compound  symmetry  theory  result
ordered TaTe0.5Se1.5  R3m, No. 160  optB86b-vdW  formation energy -0.7 eV atom⁻¹
Rb4AuCl5 (rubidium gold chloride)  C2/m, No. 12  r2SCAN+rVV10  formation energy -1.9 eV atom⁻¹
AlF3 (aluminium trifluoride)  P42/mnm, No. 136  PBEsol  magnetic moment 0.0 μB per atom
KCu3S2 (potassium copper sulfide)  P-3m1, No. 164  r2SCAN  magnetic moment 0.0 μB per atom